Si at the Rh/β-Si$_{3}$N$_{4}$ coincidence phase boundary, (111) plane of Rh against (0001) plane of β-Si$_{3}$N$_{4}$, one solute per 1.56 nm² of interface, lattice-matched at 25:3 surface cells with a 30° twist, mismatch strain of 2% and 2% taken up by Si$_{3}$N$_{4}$ by r2SCAN (remark: not checked against measurements; an idealized interface, with no sites tried inside the Si3N4; the host has moments that may be an artifact) => free-surface segregation energy from a substitutional site in bulk Rh (negative if bound) (solute on the Rh fracture surface) -0.60 eV